First-principles data

1. Ta1 Ti1 W2 (space group Fm-3m, no. 225): SCAN density of states within about 0.2 eV of the Fermi level 1.169 states/eV per atom, mean Fermi velocity 5.328 10⁵ m/s
2. Au2 Bi1 Sn1 (space group Pmmn, no. 59): PET-OMat-S (machine-learned potential) energy of formation -0.13 eV per atom
3. calcite-type ZnCO<sub>3</sub>: DFT-PBEsol static permittivity 9.9 [expt.: static permittivity = 9.5 (smithsonite)]
4. Zr4GaCdC2 (space group P-6m2): WC density of states within about 0.2 eV of the Fermi level 0.573 states/eV per atom
5. Ni8Al2P (space group Immm): TM density of states within about 0.4 eV of the Fermi level 0.734 states/eV per atom
6. Ge4 Lu3 Sc1 (space group Cm, no. 8), ε<sub>biax</sub> = -2% in the (010) plane: DFT-PBEsol (remark: doubtful: the average over energy may be far from the value at the Fermi level itself, and can even change the other way) density of states within about 0.2 eV of the Fermi level 0.463 states/eV per atom
7. Al3 La1 Pd4 (space group C2/m, no. 12), ε<sub>biax</sub> = -1% in the (0001) plane: DFT-PBEsol (remark: doubtful: it relaxed to a cell whose proportions differ from the given one's by over 8%) volume 17.1 Å³ per atom
8. Lu2 O5 Sr2 (space group P4/mmm, no. 123): MACE-MPA-0 (machine-learned potential) lowest optical phonon at the zone centre (negative if imaginary) -87.46 cm⁻¹
9. Ge1 Re1 Ta1 (space group P-62m, no. 189): PET-OMat-S (machine-learned potential) volume 15.7 Å³ per atom
10. MgTiFe4 (space group F-43m): DFT (LDA) density of states within about 0.2 eV of the Fermi level 0.778 states/eV per atom, spin polarisation near the Fermi level 2.89 %, shear modulus (Hill average) 99.71 GPa, Young's modulus (Hill average) 255.4 GPa, elastic constant C11 301.7 GPa, elastic constant C12 140.5 GPa
11. Ba1 Sr1 Zn2 (space group R3m, no. 160): DFT-PBEsol elastic constant C13 9.69 GPa, elastic constant C33 18.20 GPa, elastic constant C44 4.50 GPa, Poisson's ratio (Hill average) 0.301, longitudinal speed of sound in a polycrystal 2.543 km/s, transverse speed of sound in a polycrystal 1.356 km/s
12. Br4 C4 S3 (space group P-1, no. 2), ε<sub>biax</sub> = +0.75% in the (010) plane: r²SCAN+D3(BJ) mean electron mass 1.53 electron masses
13. Ge3 Si4 Sn1 (space group Pmm2, no. 25), ε<sub>biax</sub> = +4.5% in the (010) plane: DFT-PBEsol volume 24.3 Å³ per atom
14. C6F8O4 (space group P-1): r²SCAN+D3(BJ) (remark: doubtful) mean electron mass 5.34 electron masses
15. Dy1 H1 O2 (space group P2<sub>1</sub>/m, no. 11): DFT-PBEsol volume 10.8 Å³ per atom
16. Ga2 S2 Te1 (space group R-3m, no. 166), ε<sub>biax</sub> = -1% in the (0001) plane: HSE06+D3(BJ) density of states within about 0.2 eV of the Fermi level 0.174 states/eV per atom
17. Co5 Pt4 (space group I4/mmm, no. 139): PET-OMat-S (machine-learned potential) bulk modulus 150 GPa
18. Y2S2Se (space group R-3m): rev-vdW-DF2 calculated band gap 2.25 eV
19. Ga1 S3 Sb1 (space group R3m, no. 160): N12 (remark: doubtful: it includes the strain energy of another functional's geometry) energy of formation -0.31 eV per atom
20. Nb1 Ta1 V5 (space group P-1, no. 2), external pressure of 20 GPa: DFT (r2SCAN) longest distance from V to its first shell of neighbours 3.171 Å, change in volume -8.679 %
21. Co1 Fe1 Si1 (space group Pnma, no. 62), ε<sub>biax</sub> = +2.4% in the (010) plane: HISS density of states within about 0.4 eV of the Fermi level 0.296 states/eV per atom, spin polarisation near the Fermi level -30.85 %, largest spin moment on one atom 2.765 μB
22. Ti2MnCoSb2 (space group R3m): DFT-PBEsol energy of formation -0.41 eV per atom
23. VPd5Te (space group P4/mmm): DFT (r2SCAN) density of states within about 0.4 eV of the Fermi level 0.721 states/eV per atom, largest spin moment on one atom 1.896 μB
24. Li1 Na1 O6 Ta2 (space group R3, no. 146), ordering with R3 symmetry, 46% of pairs unlike: r²SCAN+D3(BJ) energy relative to the R3 order with 100% unlike pairs 34.40 meV/atom
25. VHfS2Se2 (space group P-3m1): DFT-PBEsol density of states within about 0.2 eV of the Fermi level 0.318 states/eV per atom, spin polarisation near the Fermi level 46.68 %, largest spin moment on one atom 1.053 μB
26. PbS (space group Cmcm): rev-vdW-DF2 (remark: doubtful) mean electron mass 0.17 electron masses [expt.: PbS (halite, Fm-3m): electron mass = 0.16 m_e]
27. Ga5 Lu4 Sc1 (space group P4/mmm, no. 123): DFT (r2SCAN) energy of formation -0.60 eV per atom
28. As1 C2 Cr4 Ge1 (space group P-6m2, no. 187): MACE-MPA-0 (machine-learned potential) bulk modulus 154 GPa
29. Al1 Cd1 Pt2 (space group P4/mmm, no. 123): rSCAN (remark: doubtful: it includes the strain energy of another functional's geometry) energy of formation -0.79 eV per atom
30. Ni1 Ta1 (space group Pm-3m, no. 221): EAM (force field) (remark: without LO-TO splitting) top optical phonon 225 cm⁻¹
31. Fe1 Li4 P2 (space group Immm, no. 71): PBEsol+DMFT largest lasting moment of a d shell in the paramagnet 3.875 μB, largest instantaneous moment of a d shell 3.927 μB
32. Ni3 Sr2 (space group P-3m1, no. 164): DFT-PBEsol elastic constant C33 50.19 GPa, elastic constant C44 5.30 GPa, Poisson's ratio (Hill average) 0.295